Calculated properties

YZr₄C₄O (I4/m), spin-orbit: if heavy by phonons alone in r²SCAN, at 300 K -> phonon-limited electrical resistivity at 300 K 20.94 μΩ cm, r2SCAN electron mean free path at 300 K, including any spin-orbit correction 11.3 nm
Li₃Pd₄Be₁₆Si (P4̄3m), spin-orbit: if heavy by phonons alone in r²SCAN, at 300 K -> phonon-limited electrical resistivity at 300 K 15.42 μΩ cm, r2SCAN electron mean free path at 300 K, including any spin-orbit correction 15.2 nm
YNiSi₂ (Cmcm), spin-orbit: if heavy by phonons alone in r²SCAN, at 300 K -> phonon-limited electrical resistivity at 300 K 18.07 μΩ cm, r2SCAN electron mean free path at 300 K, including any spin-orbit correction 8.6 nm
Zr₄BeB₇ (P6̄m2), spin-orbit: if heavy by phonons alone in r²SCAN, at 300 K -> phonon-limited electrical resistivity at 300 K 9.84 μΩ cm, r2SCAN electron mean free path at 300 K, including any spin-orbit correction 18.1 nm
Lu₃S₄ (Cmmm), spin-orbit: if heavy by the Boltzmann equation for a metal (on r²SCAN's electron-phonon coupling, with PBEsol's spin-orbit correction) -> phonon-limited electrical resistivity at 300 K 23.56 μΩ cm, minimum over directions of the phonon-limited resistivity ρ at 300 K (r2SCAN, with SOC correction if any) 22.13 μΩ cm, resistivity anisotropy ρ_max/ρ_min (r2SCAN, with any spin-orbit correction) 1.12, r2SCAN electron mean free path at 300 K, including any spin-orbit correction 11.1 nm, Drude relaxation time at 300 K (r2SCAN, with any spin-orbit correction) 13.1 fs, ρ(300 K) for 8 nm × 8 nm wire (r2SCAN, SOC-corrected where applicable) 47.1 μΩ cm
HfTi₄InGaC₃ (R3m), spin-orbit: if heavy by the Boltzmann equation for a metal (on r²SCAN's electron-phonon coupling, with PBEsol's spin-orbit correction) -> phonon-limited electrical resistivity at 300 K 16.58 μΩ cm, minimum over directions of the phonon-limited resistivity ρ at 300 K (r2SCAN, with SOC correction if any) 11.52 μΩ cm, resistivity anisotropy ρ_max/ρ_min (r2SCAN, with any spin-orbit correction) 11.75, r2SCAN electron mean free path at 300 K, including any spin-orbit correction 12.8 nm, Drude relaxation time at 300 K (r2SCAN, with any spin-orbit correction) 25.2 fs, ρ(300 K) for 8 nm × 8 nm wire (r2SCAN, SOC-corrected where applicable) 20.2 μΩ cm
Fe2Ir3Sn (Cmmm) by phonons alone in PBEsol, with the spins held in order, at 300 K -> phonon-limited electrical resistivity at 300 K 51.17 μΩ cm, phonon-limited electron mean free path at 300 K 3.0 nm
Co₆Ni₈CuGa (I4/mmm) by phonons alone in PBEsol, with the spins held in order, at 300 K -> phonon-limited electrical resistivity at 300 K 3.88 μΩ cm, phonon-limited electron mean free path at 300 K 38.8 nm
ScZrB2N (R3m), spin-orbit: if heavy by phonons alone in r²SCAN, at 300 K -> phonon-limited electrical resistivity at 300 K 18.64 μΩ cm, r2SCAN electron mean free path at 300 K, including any spin-orbit correction 17.2 nm
ScTi2B6 (P6/mmm), spin-orbit: if heavy by phonons alone in r²SCAN, at 300 K -> phonon-limited electrical resistivity at 300 K 7.97 μΩ cm, r2SCAN electron mean free path at 300 K, including any spin-orbit correction 22.9 nm
VFe₉Co₂Si₄ (R3̄m) by phonons alone in PBEsol, with the spins held in order, at 300 K -> phonon-limited electrical resistivity at 300 K 21.72 μΩ cm, phonon-limited electron mean free path at 300 K 14.6 nm
Fe₂CoNi₃Pt₃ (C2) by phonons alone in PBEsol, with the spins held in order, at 300 K -> phonon-limited electrical resistivity at 300 K 4.42 μΩ cm, phonon-limited electron mean free path at 300 K 43.0 nm